Simulation summary

r2SCAN predicts that Ag2MgGeO4 in I-4 has an rms displacement of O along c at 298 K of 0.131 angstrom and an rms thermal displacement of O atoms normal to the c axis at 298 K of 0.118 angstrom. r2SCAN+rVV10 gives MgGa2SnAs4 in I-42m an rms displacement of As along c at 298 K of 0.095 angstrom and an rms thermal displacement of As atoms normal to the c axis at 298 K of 0.096 angstrom. r2SCAN+rVV10 gives CdSnSbP in I212121 a r.m.s. amplitude of vibration of antimony parallel to the a axis at 298 K of 0.116 angstrom, a b-axis RMS displacement of Sb at 298 K of 0.117 angstrom, an rms displacement of Sb along c at 298 K of 0.110 angstrom, a r.m.s. amplitude of vibration of phosphorus parallel to the a axis at 298 K of 0.110 angstrom, a b-axis RMS displacement of P at 298 K of 0.108 angstrom and an rms displacement of P along c at 298 K of 0.117 angstrom. r2SCAN+rVV10 gives Cd2TeSe in R3m an rms displacement of Cd along c at 298 K of 0.165 angstrom, an rms thermal displacement of Cd atoms normal to the c axis at 298 K of 0.159 angstrom, an rms displacement of Te along c at 298 K of 0.143 angstrom, an rms thermal displacement of Te atoms normal to the c axis at 298 K of 0.148 angstrom, an rms displacement of Se along c at 298 K of 0.147 angstrom and an rms thermal displacement of Se atoms normal to the c axis at 298 K of 0.131 angstrom. r2SCAN gives NaPr2IrO6 in P21/c a r.m.s. amplitude of vibration of sodium parallel to the a axis at 298 K of 0.090 angstrom, a b-axis RMS displacement of Na at 298 K of 0.085 angstrom, an rms displacement of Na along c at 298 K of 0.082 angstrom, a r.m.s. amplitude of vibration of praseodymium parallel to the a axis at 298 K of 0.083 angstrom, a b-axis RMS displacement of Pr at 298 K of 0.071 angstrom and an rms displacement of Pr along c at 298 K of 0.079 angstrom. r2SCAN+U gives GdCrO4 in I4122 an rms displacement of Gd along c at 298 K of 0.062 angstrom, an rms thermal displacement of Gd atoms normal to the c axis at 298 K of 0.074 angstrom, an rms displacement of Cr along c at 298 K of 0.058 angstrom, an rms thermal displacement of Cr atoms normal to the c axis at 298 K of 0.073 angstrom, an rms displacement of O along c at 298 K of 0.085 angstrom and an rms thermal displacement of O atoms normal to the c axis at 298 K of 0.104 angstrom. r2SCAN+U gives szmikite (MnSO4·H2O) a r.m.s. amplitude of vibration of sulfur parallel to the a axis at 298 K of 0.083 angstrom, a b-axis RMS displacement of S at 298 K of 0.093 angstrom, an rms displacement of S along c at 298 K of 0.097 angstrom, a r.m.s. amplitude of vibration of oxygen parallel to the a axis at 298 K of 0.108 angstrom, a b-axis RMS displacement of O at 298 K of 0.131 angstrom and an rms displacement of O along c at 298 K of 0.132 angstrom. r2SCAN+U gives Ni2FeRhO6 in R3 an rms displacement of Ni along c at 298 K of 0.063 angstrom, an rms thermal displacement of Ni atoms normal to the c axis at 298 K of 0.060 angstrom, an rms displacement of Fe along c at 298 K of 0.066 angstrom, an rms thermal displacement of Fe atoms normal to the c axis at 298 K of 0.064 angstrom, an rms displacement of Rh along c at 298 K of 0.052 angstrom and an rms thermal displacement of Rh atoms normal to the c axis at 298 K of 0.051 angstrom.